DFT results

r2SCANh predicts that TlAg7Ga8O16 (C2/m) has an energy of formation of -1.4 eV per atom. r²SCAN gives Ni5B3 (Cmcm) a density of 7.77 g/cm³, an energy above competing phases of 88 meV/atom, a cohesive energy of 5.43 eV/atom and a states at Fermi level of 0.45 per eV per atom. r²SCAN predicts that InZr7N8 (Fm-3m) has a net moment of 0.0 μB per atom. r²SCAN gives ScRu2Sb (Fm-3m) a shear modulus of 115 GPa and a Young's modulus of 289 GPa. r²SCAN gives a hydrogen interstitial defect in ErCuAs2 (P4/nmm) (remark: 4f moments left out) a binding energy of one added H atom of -0.96 eV, a volume that one added H atom takes up of 3.6 Å³ and a change of the cell's net moment with one H atom added of 0.00 μB. r²SCAN gives CaLaPd4Si4 (P4/mmm) an energy of formation of -0.9 eV per atom. r²SCAN gives NdNiP2 (I-4m2) a density of 6.23 g/cm³, an energy above competing phases of 36 meV/atom and a states at Fermi level of 0.35 per eV per atom. r2SCAN+U predicts that MgNiGeO4 (Pnma) (remark: the magnetic order is undecided) has a net moment of 0.3 μB per atom. HSE predicts that Ge3TeSe2 (Cmc2_1) has a computed least direct gap of 0.35 eV and a computed band gap with spin-orbit coupling of 0.00 eV. HSE gives VMo2O6 (P4_2/mnm) a computed band gap of 0.8 eV. DFT-LDA predicts that BaAg2Ge2 (I4/mmm) has an energy of formation of -0.4 eV per atom. HSE06, as a correction to r2SCAN+rVV10 gives Sr3CaHf4O12 (010) (Pm) (remark: from the mean of two faces 1.4 eV apart) an ionisation energy by HSE06 of 6.08 eV and an electron affinity by HSE06 at the most stable face of 0.17 eV.